Computed values

When Ir2Sn3 (space group C2/c) is calculated with DFT-r2SCAN, the E_form is -0.24 eV per atom.
We ran GAM on LaAt3 (space group Cmcm) (remark: doubtful: it includes the strain energy of another functional's geometry) and found that its E_form is -1.40 eV per atom.
We ran PET-OMAD-S (machine-learned potential) on Cd2Mg3ZnS6 (space group Pm) and found that its E_form is -1.05 eV per atom.
When ZrCoNiSn (space group F-43m) is calculated with DFT-HSE06 (remark: doubtful: it includes the strain energy of another functional's geometry), the E_form is -0.29 eV per atom.
When a freestanding sheet of ZrMo2Se4Te2 (space group Cm) (1-layer-thick film) is calculated with PET-OMAD-S (machine-learned potential) (remark: doubtful: it includes the strain energy of another functional's geometry), the E_form is -0.67 eV per atom.
When LaPdZnGa2 (space group I-4m2) is calculated with SevenNet-0 (machine-learned potential), the E_form is -0.68 eV per atom.
We ran r2SCAN+rVV10 on a freestanding sheet of Cu2SnCl6 (space group R3) (1-layer-thick film) (remark: doubtful: it includes the strain energy of another functional's geometry) and found that its E_form is -0.88 eV per atom.
When Na2Li2NpO5 (space group Cm) is calculated with MACE-MPA-0 (machine-learned potential), the E_form is -2.43 eV per atom.